We ran r2SCAN+rVV10 on rutile TiO₂–SnO₂ with (100) superlattice ordering (2/2 cation-layer stacking, stress-free) (remark: not checked against measurements) and found that its formation energy from 0.5 rutile TiO₂ and 0.5 rutile SnO₂ is 64.3 meV per formula unit.